Calculated properties

With r²SCAN, we obtain for tetragonal Tl₂MnBr₅ (P4/mmm) a Curie temperature of 244 K, a mean field temperature of 421 K, a Curie Weiss temperature of 421 K, a spin wave stiffness of 208 meV Å² and an exchange stiffness of 1.3 pJ/m.
Calculations on Al on Sn's site in Ba2Sn3O8 (C2/m) (site 2a at 0 0 0, in the growth that favours it most) with r2SCAN with HSE06 band edges yield a formation energy with Fermi level in mid gap of 1.64 eV.
With r²SCAN, we obtain for hexagonal SmCdTl (P6₃/mmc) a formation energy of -0.41 eV/atom.
With HSE, we obtain for substitutional chromium on the tungsten site in amorphous WO₃ (site-to-site average) (remark: this method missed its lab check; a learned potential made the glass) a vertical level above valence band (charge -2 to -1) of 1.37 eV and a vertical level below conduction band (charge -2 to -1) of 2.39 eV.